DFT results

surface reaction N2H4(ads) + Cl(ads) → NH2NH(ads) + HCl(ads) on Mo(110) bearing 8.9 preadsorbed Cl per nm², 1.12 nm² cell by rev-vdW-DF2 (remark: this method missed its lab check on clean surfaces' barriers; the barrier may be too high, as the path starts above the reactants' lowest state; the layer rearranges into a higher form than its reference, and a lower one may exist; it binds differently on the clean surface; the clean surface's value is doubtful) -> energy of the transition state less that on the clean surface, both relative to the gas 1.53 eV
reaction chd* → cyclo[CH2CHCHCHCHCH]* + H* on Ru(0001) precovered with 9.8 O per nm², 1.02 nm² cell, chd: 1,3-cyclohexadiene by rev-vdW-DF2 (remark: this method missed its lab check on clean surfaces' barriers) -> energy of the transition state less that on the clean surface, both relative to the gas 1.29 eV